Simulation summary

crystal	case	theory	remark	¹⁷O isotropic hyperfine coupling constant [MHz]	smallest-magnitude principal component of the oxygen-17 hyperfine interaction [MHz]	¹⁷O hyperfine coupling Ayy (intermediate-magnitude principal value) [MHz]	largest-magnitude principal component of the oxygen-17 hyperfine interaction [MHz]
amorphous InGaZnO4	O atom (neighbours Ga at 1.89 Å (which has 3 O), Zn at 1.99 Å (4 O), Zn at 2.04 Å (4 O), In at 2.25 Å (5 O); 2.82 Å from the defect) at an O vacancy holding one H (charge 0; as H on metal; the missing O was bonded to 1 In, 1 Ga and 2 Zn; nearest metals Ga at 2.0 Å, Zn at 2.2 Å, In at 2.3 Å, Zn at 2.4 Å and In at 3.5 Å)	LAK on r²SCAN geometries	not checked against measurements; a learned potential made the glass; it may ionize in a larger cell; this form is never the stable one in HSE06	-137	-126	-126	-158